Calculated properties

## ScRh3 [Pm-3m]
r²SCAN results
bulk elastic modulus: 205 GPa

## CaY2O4 [I-42d]
r²SCAN results
bulk elastic modulus: 133 GPa

## ZnFeO2 [Pna21]
r2SCAN+U results
bulk elastic modulus: 135 GPa

## MnFe3Rh4O12 [P-6m2]
r2SCAN+U results
bulk elastic modulus: 214 GPa

## Fe7Co3Al10 [P2/m]
r²SCAN results
bulk elastic modulus: 147 GPa

## MoMn4C2 [C2/c]
r²SCAN results
bulk elastic modulus: 147 GPa

## LiZnTiF7 [R3]
r²SCAN results
bulk elastic modulus: 8 GPa

## Nb2V4O9 [P1]
r²SCAN results
bulk elastic modulus: 177 GPa

## VBeSi4 [I4/mcm]
r²SCAN results
bulk elastic modulus: 111 GPa

## Cs2BiH [I4mm]
r²SCAN results
bulk elastic modulus: 8 GPa

## Mn2Fe2OsF15 [P21/c]
r2SCAN+U results
bulk elastic modulus: 21 GPa

## Ti3Ru4Sb2 [R3m]
r²SCAN results
bulk elastic modulus: 198 GPa

## ordered Co2Ge0.5Si0.5 [Pna21]
GGA-PBEsol results
bulk elastic modulus: 230 GPa

## InGaBiSb [R3m]
r2SCAN+rVV10 results
bulk elastic modulus: 45 GPa

## Mg2Mn3Si [C2]
r²SCAN results
bulk elastic modulus: 66 GPa

## K2TiO2S [Cmcm]
r2SCAN+rVV10 results
bulk elastic modulus: 44 GPa

## La2Co3 [Cmce]
r²SCAN results
bulk elastic modulus: 64 GPa

## Sc2TaC2 [P-3m1]
r²SCAN results
bulk elastic modulus: 139 GPa

## Fe3ScIr2O9 [P63/mcm]
r²SCAN results
bulk elastic modulus: 208 GPa

## NiSi2 [Fm-3m]
r²SCAN results
bulk elastic modulus: 163 GPa

## Hf2Si [Pnma]
r²SCAN results
bulk elastic modulus: 139 GPa

## TiFe2Ir3 [P-3m1]
r²SCAN results
bulk elastic modulus: 240 GPa

## Co3Ni [P63/mmc]
r²SCAN results
bulk elastic modulus: 228 GPa

## FeSiB [C2/m]
r²SCAN results
bulk elastic modulus: 213 GPa

## Ti2CN [R-3m]
r²SCAN results
bulk elastic modulus: 281 GPa

## Fe2PdSb6 [Pnnm]
r2SCAN+rVV10 results
bulk elastic modulus: 86 GPa

## AlPO4 [P-43m]
r²SCAN results
bulk elastic modulus: 242 GPa
measured: AlPO4 (α-quartz type, P3121): bulk modulus 29.3 GPa (298 K, adiabatic, Hill average from single-crystal constants, ultrasonic pulse)

## MnPdF4 [R-3]
r2SCAN+U results
bulk elastic modulus: 112 GPa

## FeCo5In2N2 [I4/mmm]
r²SCAN results
bulk elastic modulus: 206 GPa

## Li2MgFeO4 [P2/c]
r2SCAN+U results
bulk elastic modulus: 122 GPa

## GdCu2O4 [C2/c]
r2SCAN+U results
bulk elastic modulus: 170 GPa

## MgCuAs [P4/nmm]
r²SCAN results
bulk elastic modulus: 87 GPa